platinum (Pt) (Fm-3m); r2SCAN (remark: doubtful); electron-phonon coupling constant λ 0.686; vs lab value: electron–phonon coupling constant 0.6 (empirical, from tunnelling, Tc and specific heat)
L12 Pd3Ti; PBEsol; electron-phonon coupling constant λ 0.067; electrons' mean free path at 300 K 43.46 nm
WTaSi4 (Cmmm); PBEsol; electron-phonon coupling constant λ 0.203; electrons' mean free path at 300 K 15.62 nm
Nb3Sb (Pm-3n); PBEsol; electron-phonon coupling constant λ 0.316; electrons' mean free path at 300 K 5.940 nm; vs lab value: electron–phonon coupling constant 0.3 (A-15, average over Fermi surface, heat capacity)